Calculated properties

[r2SCAN] ScAl [Pm-3m], Al_Sc–V_Sc defect complex (remark: this method missed its lab check on diffusion in compounds): migration barrier = 1.61 eV, activation energy of diffusion, formation plus migration (stoichiometric crystal at 300 °C) = 3.24 eV, migration barrier counted from the lowest metastable state on its path = 1.38 eV
[rev-vdW-DF2] SiHCH3 adsorbed on Si/Ti-terminated C54-TiSi2(131) (axes a < b < c) (remark: this method missed its lab check): formation energy (against CH4(g), SiH4(g) and H2(g)) = -1.11 eV
[rev-vdW-DF2] bare Co(0001), ordered monolayer of the phosphonic acid C8H19O3P (R-PO(OH)2 → RPO3* + H2, R = octyl), 3.17 molecules per nm², 1 per cell: number of gauche bonds in the tails = 0 per cell, mean number of bonds to the surface = 4 per molecule, mean bond length from the molecule's O to the surface's Co = 2.02 Å
[transition-state theory on rev-vdW-DF2//r2SCAN+rVV10] otherwise H-terminated Ge(001)-2×1 with −3.0% in-plane strain, reaction Cl* + H* → HCl(g) (recombinative desorption) at the two atoms of one dimer (Ge-Cl and Ge-H), in-plane supercell area 2.41 nm² (remark: r2SCAN+rVV10 missed its lab check on barriers; the products lie above the transition state): log10 of the rate constant of crossing the barrier in s⁻¹ (300 °C) = 0.6, log10 of the rate constant of crossing the barrier in s⁻¹ (400 °C) = 2.4, log10 of the rate constant of crossing the barrier in s⁻¹ (500 °C) = 3.8
[PBEsol] RuAl (ruthenium aluminide) [Pm-3m], compressed along the [100] axis, cell otherwise free to relax (remark: past the first instability in r2SCAN): true compressive stress (at 18% compressive strain) = 78.4 GPa, true compressive stress (at 19% compressive strain) = 79.2 GPa, true compressive stress (at 20% compressive strain) = 80.3 GPa, true compressive stress (at 22% compressive strain) = 89.7 GPa, true compressive stress (at 24% compressive strain) = 103.8 GPa, true compressive stress (at 26% compressive strain) = 123.1 GPa
[r2SCAN+rVV10] α-cristobalite SiO2(101) with 4.9 single silanols per nm², reaction O-SiH(NMe2)2* + O3 → O-Si(NMe2)2(OOOH)* (oxidant's insertion; following O-H* + SiH(NMe2)3 → O-SiH(NMe2)2* + HNMe2; the grafted Si is bonded to one O of the surface), 1.63 nm² cell: Bader charge of the reacting Si atom at the transition state = 3.00 e, Bader charge of the reacting H atom at the transition state = -0.28 e
[PBEsol (partly with r2SCAN force constants) + T-matrix and Boltzmann transport] 3C-SiC [F-43m], Bi on Si's site, charge +1, no free-carrier scattering, 1e20 defects/cm³ (remark: the same calculation in r2SCAN missed its lab check on dopants that give free carriers; the defect's scattering is probably a little low; from a small supercell, whose images affect the defect strongly): lattice thermal conductivity at 300 K (free paths limited by boundaries to 20 nm) = 30.5 W/(m K), lattice thermal conductivity at 300 K (free paths limited by boundaries to 100 nm) = 67.5 W/(m K), lattice thermal conductivity at 300 K (free paths limited by boundaries to 1000 nm) = 103 W/(m K)
[r2SCAN+rVV10+SOC] In_Mo defect in a free-standing 2H-MoTe2 monolayer (remark: such values missed their lab check): transition level above valence band (+1/0) = -0.22 eV, transition level below conduction band (+1/0) = 1.26 eV, transition level relative to the vacuum level (+1/0) = -5.16 eV, transition level above valence band (0/-1) = 0.64 eV, transition level below conduction band (0/-1) = 0.40 eV, transition level relative to the vacuum level (0/-1) = -4.30 eV
[RPBE] a 6-atom Pd cluster on Ru(0001), with a quarter layer of O in hcp hollows (2×2), unreacted with the surface (remark: the same calculation in r2SCAN+rVV10 missed its lab check; a larger cell may hold a lower, longer shape; rests on an intact structure that is metastable against reacting with the surface): energy of the heaped or upright form less the flat-lying form = 0.49 eV
[rev-vdW-DF2] RhO2* → RhO* + O* on Rh(111) (remark: this method missed its lab check): activation barrier from the adsorbed reactant = 0.24 eV
[CCSD(T)//ωB97X-D3(BJ)] gas-phase negative ion formation via e⁻ + GaH(PH3) → Ga(PH3) + H⁻ (remark: not checked against measurements): thermochemical threshold energy at 0 K = 2.10 eV
[ωB97M-V/SMD//B3LYP-D4] the third transition state in the aqueous cleavage of the Si-N bond of Si(NHSiH3)(NH2)2-NH2 (a cluster model of silicon nitride) by H3PO4, 3 further explicit waters, etchant at 1 mol/L, associative path; at this point: H transfer: Si-N Wiberg bond order (bond to the leaving group) = 0.45, intrinsic atomic orbital charge on the central Si = 1.75 e, intrinsic atomic orbital charge on the leaving N = -0.77 e
[transition-state theory on HSE06-D3(BJ)//r2SCAN+rVV10] amorphous Si3N4 with 4.3 NH2 and 4.3 NH per nm², (cyclopentadienyl)tris(dimethylamido)hafnium adsorbed on a full inhibitor layer of 2,2,6,6-tetramethyl-3,5-heptanedione (enol) (bound by Hthd + NH2* → C11H19O2* + NH3; 1.7 per nm²), 1.16 nm² cell, gas at 10 Pa (remark: not checked against measurements; one patch of a glass that a learned potential made; the slab has a lower form; with estimated vibrations): log10 of the equilibrium fractional coverage by the intact molecule, ignoring reactions (250 °C) = -8.9
[scalar-relativistic r2SCAN] isolated neutral Al–Y diatomic system, most stable electronic state found within the spin-unrestricted approach: net number of unpaired spins (1.1 Å apart) = 4, net number of unpaired spins (1.2 Å apart) = 0.00, net number of unpaired spins (1.3 Å apart) = 0.00, net number of unpaired spins (1.4 Å apart) = 0.00, net number of unpaired spins (1.5 Å apart) = 0.00, net number of unpaired spins (1.6 Å apart) = 0.00
[r2SCAN + a Boltzmann size-effect model] W [Im-3m], (111) top surface, current along [10-1], single crystal with fully diffuse surfaces: thin-film resistivity at 295 K (5 nm thick) = 14.0 μΩ cm, thin-film resistivity at 295 K (10 nm thick) = 9.50 μΩ cm, thin-film resistivity at 295 K (20 nm thick) = 7.12 μΩ cm
[r2SCAN+rVV10] otherwise H-passivated (110) surface of Si, band of the Ge-H stretch of GeH bonded to Ge and two Si (one mode per cell) at the reacting site after the step SiH4(g) → SiH3* + H* (at two bonded surface atoms (bare Ge and bare Ge)), 1.3 nm² per periodic cell (remark: not checked against measurements; this method's intensities are noisy on Si and Ge, and weak ones by twofold or more; the product may have lower forms): infrared intensity (per cell, field normal to the surface) = 12 km/mol
[r2SCAN-D4//ωB97X-D3(BJ)] intermediate on the gas-phase potential energy surface for RhCl(CO)2 + Si2Cl6 → Rh(SiCl3)(CO)2 + SiCl4, S = 0, its only reacting bonds being the original Rh–Cl and the newly formed Rh–Si (remark: not checked against measurements): enthalpy at 298 K relative to the separated reactants = -123.1 kJ/mol
[r2SCAN] amorphous In-Ga-Zn oxide (In:Ga:Zn = 1:2:1), O atom (bonded to 1 In and 3 Zn; 3.37 Å from the defect) at an O vacancy (charge 0; the missing O was bonded to 1 In, 1 Ga and 1 Zn; nearest metals Ga at 1.6 Å, Zn at 1.8 Å, In at 2.0 Å, Zn at 3.4 Å and Ga at 3.5 Å) (remark: not checked against measurements; a learned potential made the glass; with the core hole its sign may differ): initial-state O 1s binding-energy shift (relative to its element's mean in the defect-free film) = 0.09 eV, initial-state O 1s binding-energy shift (relative to the same atom without the defect) = 0.01 eV
[r2SCAN+rVV10] one Ru atom on an ideal, vacancy-free GaS ML membrane (freestanding), at the energy maximum along the penetration reaction coordinate (remark: the highest hop lies on one face, not in the crossing): distance from the sheet's mid-plane = 3.85 Å, Bader charge of Ru = 0.30 e, Hirshfeld moment of Ru = 1.75 μB, net spin moment = 2 μB, shortest Ru-S distance = 2.34 Å, deformation energy of the sheet = 0.20 eV
[ωB97M-V/SMD//B3LYP-D4] acidic Si–N hydrolysis (cluster: Si(NH2)3-N(CH3)SiH3, model for: SiCN, etchant: aq. H3O⁺), 3 additional explicit H₂O, etchant at 1 mol L⁻¹, associative reaction path (remark: this method missed its lab check; probably overstates the barrier, as another protonated group would leave first; ωB97M-V's Si-N barriers are far below those from measured etch rates): gas-phase electronic part of the Gibbs energy barrier at 25 °C = 97.2 kJ/mol, continuum solvation part of the Gibbs energy barrier at 25 °C = -27.4 kJ/mol, zero-point part of the Gibbs energy barrier at 25 °C = -6.5 kJ/mol, thermal enthalpy part of the Gibbs energy barrier at 25 °C = -5.2 kJ/mol, entropic (-TΔS) part of the Gibbs energy barrier at 25 °C = 11.6 kJ/mol
[r2SCAN-D4//ωB97X-D3(BJ)] the reactant complex of the gas-phase ligand exchange VCl4 + Al(CH3)3 → V(CH3)Cl3 + Al(CH3)2Cl, doublet (remark: not checked against measurements): enthalpy at 298 K relative to the separated reactants = -22.3 kJ/mol
[DD-PBE0] one extra H2O molecule (intact or dissociated into two OH groups) in low-density a-InGaZnO4 (5.24 g/cm³), at a site beside a void where it rests at charge 0 as two hydroxyls, with O bonded to Ga at 1.97 Å, Zn at 2.06 Å, In at 2.42 Å, and O bonded to Ga at 1.96 Å, Ga at 1.98 Å (remark: a learned potential made the glass; not checked against measurements, and a related check on crystals missed; one site in one model): energy as two hydroxyls less that as the whole molecule = -0.34 eV
[G₀W₀@r2SCAN + r2SCAN relaxation energies] hexagonal lanthanum oxide [P-3m1], substitutional Pb on the La site (remark: spin-orbit coupling matters here, and is left out; r2SCAN misplaces the host's 4f levels; the host's gap may be too narrow; not converged with the cell's size; not checked against measurements): transition level above valence band (+1/-1) = 1.68 eV
[HISS] interstitial O in amorphous In-Ga-O with an In/Ga atomic ratio of 1/2, site with a peroxide configuration at q = 0, O–Ga = 1.95 Å and O–In = 2.18 Å on one O, O–In = 2.14 and 2.15 Å on the other (remark: a learned potential made the glass; not checked against measurements, and a related check on crystals missed; one site in one model; includes a lasting rearrangement of the glass): transition level below conduction band (0/-2) = 1.34 eV, transition level above valence band (0/-2) = 2.67 eV
[r2SCAN] Al3V (vanadium trialuminide) [I4/mmm], vacancy on the vanadium sublattice, tetragonal D0_22-ordered, space group I4/mmm (No. 139) (remark: this method missed its lab check on diffusion in compounds; uses lower magnetic states in which it wasn't relaxed): migration barrier (in the basal plane) = 3.77 eV, activation energy of diffusion, formation plus migration (in the basal plane, stoichiometric crystal at 300 °C) = 5.13 eV
[r2SCAN] GaAs (F-43m) with C on 3.12% of the Ga sites (6.9×10²⁰ cm⁻³), periodic array of neutral dopants, at the undoped r2SCAN lattice, site symmetry -43m (remark: not checked against measurements): mean nearest-neighbor distance of C = 2.158 Å, displacement of C from the lattice site = 0.00 Å, mean nearest-neighbor distance of the replaced atom in the undoped host = 2.454 Å
[RPBE on rescaled rev-vdW-DF2 geometries] Sb in place of one Si atom in the top plane of the Co/Si-terminated CoSi(100) surface (remark: the same calculation in rev-vdW-DF2 missed its lab check on pure metals): segregation energy (from the like site 4.4 Å deep, negative if this site is favored) = -2.73 eV
[rev-vdW-DF2] surface reaction AlH(CH3)_ads → AlH_ads + CH3_ads at the Al/Ni-terminated (110) surface of NiAl (remark: this method puts whole depositions too far uphill): reaction energy (each species adsorbed separately) = 0.83 eV
[transition-state theory on r2SCAN+rVV10] isolated Cu adatom on Cu(111) with 0.25 ML of Ge substituted into the surface layer (remark: not checked against measurements; the added element's arrangement is assumed): rate per path of hopping in the easiest direction (25 °C) = 2.5e+10 s⁻¹, rate per path of hopping in the easiest direction (100 °C) = 5.7e+10 s⁻¹
[harmonic transition-state theory on RPBE//rev-vdW-DF2] the reaction Al(N(CH3)2)2Cl* → Al(N(CH3)2)Cl* + N(CH3)2* on Al-terminated Al3Ta(110): log10 of the forward rate constant in s⁻¹ (200 °C) = 3.3, log10 of the forward rate constant in s⁻¹ (300 °C) = 5.0, log10 of the forward rate constant in s⁻¹ (400 °C) = 6.3, log10 of the backward rate constant in s⁻¹ (300 °C, per site at unit coverages) = 5.5, log10 of the reaction probability per collision from the gas (300 °C) = -1.9
[r2SCAN] Th-doped Ir Σ5 (310)[001] symmetric tilt grain boundary (fcc), 1 solute atom per 0.94 nm² (remark: this method missed its lab check): segregation energy from a substitutional site in bulk Ir (negative if bound) (most stable site) = -3.96 eV
[ωB97M-V without VV10//ωB97X-D3(BJ)] gaseous RhH3, name: rhodium trihydride (remark: not checked against measurements): mean static electronic polarizability = 5.37 Å³